Computed values

According to HSE06 ΔSCF, an Al atom (bonded to 6 O at 1.84 to 1.99 Å; at the interface) in a stack of amorphous HfO2 on an amorphous Al2O3 substrate (remark: atoms' shifts narrowly missed their lab check; one small model of the interface; the frozen core made Al's shifts 12% off in test molecules) has a core-level Al 2p binding-energy shift (relative to the mean line inside the amorphous Al2O3) of -0.42 eV.
At the r²SCAN ΔSCF on HSE06 geometries level, an Al atom (bonded to 4 O at 1.70 to 1.87 Å; 1.9 Å into the amorphous Al2O3 from the interface) in a stack of Al2O3 on Ge(001) (remark: atoms' shifts narrowly missed their lab check; one small model of the interface; the frozen core made Al's shifts 12% off in test molecules) shows a core-level Al 2p binding-energy shift (relative to the mean line inside the amorphous Al2O3) of 0.19 eV.